Simulation summary

zinc-blende GaSb in F-43m, Ru on Ga's site; DD-RSH-CAM; distance from the Ru atom to its nearest neighbour, Sb (charge +1): 2.53 Å; displacement of the Ru atom from the lattice site (charge +1): 0.14 Å; distance from the Ru atom to its nearest neighbour, Sb (charge 0): 2.54 Å; displacement of the Ru atom from the lattice site (charge 0): 0.03 Å; distance from the Ru atom to its nearest neighbour, Sb (charge -1): 2.50 Å; displacement of the Ru atom from the lattice site (charge -1): 0.31 Å
SiH₂CH₃ adsorbate on the Si termination of HfSi(210) (axis convention b < c < a); r²SCAN+rVV10//rev-vdW-DF2 (remark: the same calculation in rev-vdW-DF2 missed its lab check); formation energy (against CH4(g), SiH4(g) and H2(g)): -0.95 eV